First-principles data

| Formula | Symmetry | Case | Functional | Remark | Result |
|---|---|---|---|---|---|
| AlPbP | R3m | - | SevenNet-0 (machine-learned potential) | - | formation enthalpy -0.27 eV atom⁻¹ |
| Zn2Si2P2SbAs | No. 5 | - | DFT (PBEsol) | doubtful | static k value 14.7 |
| FeTi4 | No. 87 | under 3 GPa | DFT (PBEsol) | - | average volume per atom 14.5 Å3/atom |
| GeSi5 | No. 44 | - | DFT (LDA) | doubtful: it includes the strain energy of another functional's geometry | formation enthalpy 0.01 eV atom⁻¹ |